Computed values

Al7PAs6 (R3m) by PET-OMat-S (machine-learned potential) => cell volume per atom 23 Å³ per atom
Nb2CuC (R-3m) by GGA-PBEsol => elastic-constant Debye temperature T_D 473.1 K
ZrAuGa2 (P4/mmm) by DFT-LDA => wavenumber of the lowest-lying optical phonon at the Brillouin zone centre (negative if imaginary) 66.97 cm-1
Zr2Fe2Al (Immm), +1.5% uniaxial strain along [100] by SevenNet-l3i5 (machine-learned potential) => wavenumber of the lowest-lying optical phonon at the Brillouin zone centre (negative if imaginary) 131.6 cm-1